DFT results

## P3Rh6ScSi (P-6)
r2SCAN results
Vzz(P): 3.97 ×10²¹ V/m²
η of the EFG at P: 0.78

## yttrium scandium germanide (Y2ScGe2) (P4/mbm)
r2SCAN results
Vzz(Y): 2.25 ×10²¹ V/m²
η of the EFG at Y: 0.07
Vzz(Sc): 2.13 ×10²¹ V/m²
η of the EFG at Sc: 0.00
Sc NQCC (absolute value): 11.3 MHz
highest nuclear quadrupole resonance frequency of scandium: 2.43 MHz

## La2Co2SnSi (P4mm)
r2SCAN results
Vzz(Si): 0.71 ×10²¹ V/m²
η of the EFG at Si: 0.00

## Sr2Fe(CN)2 (Ibam)
r2SCAN results
Vzz(C): -3.18 ×10²¹ V/m²
η of the EFG at C: 0.86
Vzz(N): -1.77 ×10²¹ V/m²
η of the EFG at N: 0.75
N NQCC (absolute value): 0.875 MHz
highest nuclear quadrupole resonance frequency of nitrogen: 0.820 MHz

## O6SbSrV (P-31c)
r2SCAN results
Vzz(O): 5.13 ×10²¹ V/m²
η of the EFG at O: 0.45
O NQCC (absolute value): 3.18 MHz
highest nuclear quadrupole resonance frequency of oxygen: 0.919 MHz

## Sr-Pd-Bi compound Sr6PdBi2 (P-62m)
r2SCAN+rVV10 results
Vzz(Pd): 7.13 ×10²¹ V/m²
η of the EFG at Pd: 0.00
Pd NQCC (absolute value): 114 MHz
highest nuclear quadrupole resonance frequency of palladium: 34.1 MHz
Vzz(Bi): -1.05 ×10²¹ V/m²
η of the EFG at Bi: 0.00

## Fe2(OH)3Cl (ferrous hydroxychloride) (P2_1/c)
r2SCAN+U results
Vzz(Cl): 1.87 ×10²¹ V/m²
η of the EFG at Cl: 0.18
Cl NQCC (absolute value): 3.69 MHz
highest nuclear quadrupole resonance frequency of chlorine: 1.86 MHz

## Hf2N (I41/amd)
r2SCAN results
Vzz(Hf): 22.2 ×10²¹ V/m²
η of the EFG at Hf: 0.64
Hf NQCC (absolute value): 1805 MHz
highest nuclear quadrupole resonance frequency of hafnium: 370 MHz
Vzz(N): 0.60 ×10²¹ V/m²
η of the EFG at N: 0.00

## sodium lithium bismuth chloride (Na2LiBiCl6) (R3)
r2SCAN+rVV10 results
Vzz(Li): 0.012 ×10²¹ V/m²
η of the EFG at Li: 0.00
Li NQCC (absolute value): 0.012 MHz
highest nuclear quadrupole resonance frequency of lithium: 0.006 MHz
Vzz(Bi): 0.39 ×10²¹ V/m²
η of the EFG at Bi: 0.00

## C8H10Cu2I3NO2 (P-1)
r2SCAN+rVV10 results
Vzz(N): -1.69 ×10²¹ V/m²
η of the EFG at N: 0.11
N NQCC (absolute value): 0.835 MHz
highest nuclear quadrupole resonance frequency of nitrogen: 0.650 MHz

## platinum aluminum oxide (PtAlO2) (R-3m)
r2SCAN results
Vzz(Al): 0.94 ×10²¹ V/m²
η of the EFG at Al: 0.00
Al NQCC (absolute value): 3.34 MHz
highest nuclear quadrupole resonance frequency of aluminum: 1.00 MHz
Vzz(O): 6.87 ×10²¹ V/m²
η of the EFG at O: 0.00

## Cu2O (cuprous oxide) (I4_1/amd)
r2SCAN results
Vzz(Cu): -5.14 ×10²¹ V/m²
η of the EFG at Cu: 0.97
Cu NQCC (absolute value): 27.3 MHz
highest nuclear quadrupole resonance frequency of copper: 15.7 MHz
Vzz(O): -9.17 ×10²¹ V/m²
η of the EFG at O: 0.00

## indium tin antimonide (In14SnSb) (Amm2)
r2SCAN results
Vzz(Sn): -11.5 ×10²¹ V/m²
η of the EFG at Sn: 0.67
Vzz(Sb): -7.26 ×10²¹ V/m²
η of the EFG at Sb: 0.68
Sb NQCC (absolute value): 95.4 MHz
highest nuclear quadrupole resonance frequency of antimony: 26.6 MHz

## NaNi2Mo2O10H3 (C2/m)
r2SCAN+U results
Vzz(Na): 0.91 ×10²¹ V/m²
η of the EFG at Na: 0.54
Na NQCC (absolute value): 2.30 MHz
highest nuclear quadrupole resonance frequency of sodium: 1.20 MHz
Vzz(Ni): -2.40 ×10²¹ V/m²
η of the EFG at Ni: 0.66

## Sc-Cu-Sn compound Sc2CuSn6 (Cmmm)
r2SCAN results
Vzz(Sc): -0.50 ×10²¹ V/m²
η of the EFG at Sc: 0.51
Sc NQCC (absolute value): 2.66 MHz
highest nuclear quadrupole resonance frequency of scandium: 0.555 MHz
Vzz(Cu): 0.53 ×10²¹ V/m²
η of the EFG at Cu: 0.60

## Sr-Pd-Ag compound Sr4PdAg2 (C2/m)
r2SCAN results
Vzz(Pd): -2.53 ×10²¹ V/m²
η of the EFG at Pd: 0.40
Pd NQCC (absolute value): 40.3 MHz
highest nuclear quadrupole resonance frequency of palladium: 11.8 MHz
Vzz(Ag): 5.84 ×10²¹ V/m²
η of the EFG at Ag: 0.17